{"formula": "Sr6MgFe2WO14", "sg": "C2, no. 5", "xc": "r2SCAN+U", "ρ_calc [g/cc]": 5.73, "E_hull (compound itself excluded from the hull) [meV atom⁻¹]": 25}
{"formula": "KFeSi4O10", "sg": "P21212", "xc": "r2SCAN+U", "ρ_calc [g/cc]": 2.81, "E_hull (compound itself excluded from the hull) [meV atom⁻¹]": 55}
{"formula": "Ga3Si4S3", "sg": "P3m1", "xc": "r2SCAN+rVV10", "ρ_calc [g/cc]": 3.27, "E_hull (compound itself excluded from the hull) [meV atom⁻¹]": 29, "cohesive energy [eV atom⁻¹]": 4.19}
{"formula": "Na4AlSe3", "sg": "C2/m, no. 12", "xc": "r2SCAN+rVV10", "ρ_calc [g/cc]": 3.00, "E_hull (compound itself excluded from the hull) [meV atom⁻¹]": 38, "cohesive energy [eV atom⁻¹]": 3.23}
{"formula": "LiReO3", "sg": "Pnna, no. 52", "xc": "DFT (r2SCAN)", "ρ_calc [g/cc]": 8.30, "E_hull (compound itself excluded from the hull) [meV atom⁻¹]": 126, "cohesive energy [eV atom⁻¹]": 5.32, "total density of states (TDOS) at EF [per eV per atom]": 0.21}
{"formula": "TbIrSe3", "sg": "Pnma", "xc": "r2SCAN+rVV10", "ρ_calc [g/cc]": 9.38, "E_hull (compound itself excluded from the hull) [meV atom⁻¹]": 48}
{"formula": "AcSnGe", "sg": "I4_1md, no. 109", "xc": "DFT (r2SCAN)", "ρ_calc [g/cc]": 7.79, "E_hull (compound itself excluded from the hull) [meV atom⁻¹]": 51, "cohesive energy [eV atom⁻¹]": 4.19, "total density of states (TDOS) at EF [per eV per atom]": 0.34}
{"formula": "Al8NbMo3N16H8", "sg": "P6_3/mmc, no. 194", "xc": "DFT-PBEsol", "ρ_calc [g/cc]": 4.03, "E_hull (compound itself excluded from the hull) [meV atom⁻¹]": 76, "total density of states (TDOS) at EF [per eV per atom]": 0.04}
{"formula": "CsVF3", "sg": "R-3m, no. 166", "xc": "r2SCAN+U", "ρ_calc [g/cc]": 4.66, "E_hull (compound itself excluded from the hull) [meV atom⁻¹]": 7}
{"formula": "La2TiTe4Se", "sg": "Pnma, no. 62", "xc": "r2SCAN+rVV10", "ρ_calc [g/cc]": 6.73, "E_hull (compound itself excluded from the hull) [meV atom⁻¹]": 20, "cohesive energy [eV atom⁻¹]": 4.84}
{"formula": "LaIr2Si", "sg": "I41/amd", "xc": "DFT (r2SCAN)", "ρ_calc [g/cc]": 12.07, "E_hull (compound itself excluded from the hull) [meV atom⁻¹]": -80, "cohesive energy [eV atom⁻¹]": 6.78, "total density of states (TDOS) at EF [per eV per atom]": 0.34}
{"formula": "SrY4Si3O13", "sg": "P-3", "xc": "DFT (r2SCAN)", "ρ_calc [g/cc]": 4.66, "E_hull (compound itself excluded from the hull) [meV atom⁻¹]": -7, "cohesive energy [eV atom⁻¹]": 6.87}
{"formula": "Sn3Ta2NbSe3S3", "sg": "P6_3, no. 173", "xc": "r2SCAN+rVV10", "ρ_calc [g/cc]": 7.11, "E_hull (compound itself excluded from the hull) [meV atom⁻¹]": 124, "cohesive energy [eV atom⁻¹]": 5.01, "total density of states (TDOS) at EF [per eV per atom]": 0.29}
{"formula": "Ta2Ru3", "sg": "I4/mmm, no. 139", "xc": "DFT (r2SCAN)", "ρ_calc [g/cc]": 14.15, "E_hull (compound itself excluded from the hull) [meV atom⁻¹]": 103, "cohesive energy [eV atom⁻¹]": 7.26, "total density of states (TDOS) at EF [per eV per atom]": 0.51}
{"formula": "BaLa3Al4O12", "sg": "Im-3m", "xc": "DFT (r2SCAN)", "ρ_calc [g/cc]": 6.37, "E_hull (compound itself excluded from the hull) [meV atom⁻¹]": 55, "cohesive energy [eV atom⁻¹]": 6.51, "total density of states (TDOS) at EF [per eV per atom]": 0.43}
{"formula": "Ti8NbSi15O47N", "sg": "P1, no. 1", "xc": "DFT (r2SCAN)", "ρ_calc [g/cc]": 3.24, "E_hull (compound itself excluded from the hull) [meV atom⁻¹]": 42, "cohesive energy [eV atom⁻¹]": 6.54}